Calculated properties

VGaSi2 [Immm, no. 71] | r²SCAN | heat of formation 0.0 eV/atom
SrMgIn2O5 [P21/m, no. 11] | r²SCAN | heat of formation -2.3 eV/atom
Ni2AlZr2N5 [Pc, no. 7] | r²SCAN | mass density 6.09 g/cm^3 | energy above the convex hull of competing phases 130 meV per atom | cohesive energy 5.86 eV/atom
γ′-Fe4N [Pm-3m], double counting: fixed, bands: r2scan, kelvin: 600 | r²SCAN+DMFT at 600 K with a fixed double counting | percentage of magnetic-ion-derived states at the poorer edge of the DMFT gap Eg, reported as 0 if Eg is zero or set by a wide band 0.00 % | average long-lived magnetic moment of the Fe atoms from DMFT 1.59 μB
Lu2Ta3ReRu8OsSn5 [I-4m2] | r²SCAN | V/N 16 Å³ per atom
LuMnC [P42/mmc] | GGA-PBEsol | bulk elastic modulus 132 GPa
CuMg2NiO4 [I4/mcm, no. 140] | r²SCAN+U | maximum local magnetic moment 1.65 μB | net magnetization 0.00 T | lowest energy among non-FM spin configurations, referenced to FM -123.9 meV per magnetic atom
Ti5Co2AuC5 [Pmma, no. 51] | GGA-PBEsol | V/N 11 Å³ per atom